Simulation summary

DFT-r2SCAN gives BaMnAsF (space group P4/nmm) an incompressibility of 53 GPa.

DFT-HSE06 predicts that WMo3Te8 (space group R3m) has a calculated band gap Eg of 1.3 eV.

DFT-r2SCAN gives Ni2MnS3 (space group R3m) an incompressibility of 100 GPa.

DFT-r2SCAN gives MnTiSe2 (space group P-6m2) a maximum magnetic moment on an individual atom of 4.25 μB, a saturation magnetic polarisation Js of 0.00 T, an abs(P(EF)) of 0.00 % and an E(lowest non-FM order) − E(FM) of -47 meV per magnetic atom.

r2SCAN+U predicts that WMoO6 (space group R-3) has an incompressibility of 56 GPa.

DFT-r2SCAN predicts that TlBiSe2 (space group Fd-3m) has a ΔEf of -0.5 eV atom⁻¹.

HSE06+D3 gives AuSiAs (space group R3m) a ΔEf of 0.0 eV atom⁻¹.

r2SCAN+rVV10 predicts that monoclinic SiAs has a shear elastic modulus of 23 GPa and a modulus of elasticity of 56 GPa.

r2SCAN+rVV10 gives ScZr2Te2 (space group I4mm) a maximum magnetic moment on an individual atom of 0.75 μB, a saturation magnetic polarisation Js of 0.00 T, an abs(P(EF)) of 0.00 % and an E(lowest non-FM order) − E(FM) of -51 meV per magnetic atom.

Boltzmann equation in the hybrid HSE06 predicts that Ag2V2Te3 (space group P6_3/mmc) (temperature: 300) has a mean ratio of phonon linewidth to phonon frequency at room temperature from the Boltzmann equation with HSE06 force constants of 6.42 % and a coherence fraction κC/κL at room temperature (HSE06, BTE) of 20.11 %.

DFT-r2SCAN gives a (110) slab of TaW2GeSi5 (space group I4mm) a work function φ of 4.3 eV.

DFT-r2SCAN gives LBO (LiB3O5) (space group Pna21) an incompressibility of 88 GPa.

r2SCAN+rVV10 gives wurtzite MgS (space group P6_3mc) a hydrostatic piezoelectric strain constant of 1.4 pC/N, a minimum principal converse piezoelectric coefficient d with the field along the polar axis of -6.2 pC/N, a largest shear component of the piezoelectric tensor dij of 17.6 pC/N and a maximum thickness-shear electromechanical coupling coefficient k² of 10.9 %.

an optimally tuned hybrid (PBE-based, with a spin-orbit correction) gives Sc3GaO6 (space group R-3) a calculated lowest direct band gap minus fundamental band gap from the optimally tuned hybrid of 0.11 eV.

r2SCAN with spin-orbit coupling predicts that NaMo3Tc3Te3Se5 (space group R3) has a VBM spin splitting (r2SCAN) of 7 meV, a coefficient of the k-linear term in the valence-band-edge spin splitting calculated with r2SCAN of 0.07 eV Å, a proportion of Rashba-type spin texture at the VB edge calculated with r²SCAN of 0.00 %, a fraction of the valence-band-edge spin texture along a single axis (r2SCAN) of 100 % and an overall uniaxial spin fraction at the valence band maximum in r²SCAN of 100 %.

strained cells' levels (r2SCAN, without spin-orbit coupling) gives NaPb2LaSe4 (space group Imma) (temperature: 600, bands: hse06, carriers: holes, doping: 19) a DP constant for holes of 2.1 eV.

DFT-r2SCAN gives SrAl2O(BO3)2 (space group P6_322) a total magnetic moment per atom of 0.0 μB/atom.

DFT-r2SCAN gives RbBaYWO6 (space group P4/nmm) a calculated band gap Eg of 2.9 eV.

DFT-r2SCAN gives a (11-20) slab of KGa5SnP6 (space group P3m1) a γ_surf of 0.7 J/m2.

DFT-HSE06 gives LaZnPO (space group P4/nmm) (temperature: 300) a c-axis lattice thermal conductivity at room temperature from the Boltzmann transport equation with HSE06 of 3.32 W m⁻¹ K⁻¹.

r2SCAN with the gap of VASP's G0W0@r2SCAN, with independent particles predicts that ZnMn3O7 (space group R-3) (gap: G0W0, wavelength: 365, period: 100, width: 30, height: 150) has a film refractive index at 365 nm of 3.04 and an extinction coefficient k of the film at 365 nm of 0.10.

DFT-r2SCAN gives Sn2IrO6 (space group P4_2/mnm) (remark: the magnetic order is undecided) a maximum magnetic moment on an individual atom of 0.48 μB, a saturation magnetic polarisation Js of 0.00 T and an E(lowest non-FM order) − E(FM) of -1 meV per magnetic atom.

r2SCANh predicts that PbTa2O6 (space group R-3m) has a ΔEf of -2.8 eV atom⁻¹.

DFT-r2SCAN gives Ti2O2N (space group Pmmn) an incompressibility of 210 GPa.

G0W0@r2SCAN gives gamma-Be2(BO3)F a minimum vertical band gap from one-shot GW with spin-orbit coupling of 10.13 eV and a calculated difference between the direct and fundamental band gaps (G0W0+SOC) of 0.03 eV.

DFT-r2SCAN predicts that a (120) slab of ZnBe3Te4 (space group Pmn2_1) has a γ_surf of 0.4 J/m2.

DFT-r2SCAN gives Ba5ZrNb3O13 (space group I4mm) a shear elastic modulus of 78 GPa and a modulus of elasticity of 200 GPa.

DFT-PBEsol gives Pd2Au3 (space group C2/m) a ΔEf of -0.1 eV atom⁻¹.

DFT-PBEsol predicts that CsNb6S8 (space group P-6) has a ΔEf of -1.3 eV atom⁻¹.

DFT-r2SCAN gives a (101) slab of LiCuFeSnS4 (space group Pm) a γ_surf of 0.3 J/m2.

Meep, on r2SCAN with the gap of HSE06 predicts that Hf3TiNi4Ge4 (space group P-43m) (remark: a lower bound) has a wire-grid polarizer extinction ratio at 365 nm of 67.6 dB.

DFT-HSE06 predicts that Al6TeO12 (space group P-1) has a total magnetic moment per atom of 0.0 μB/atom.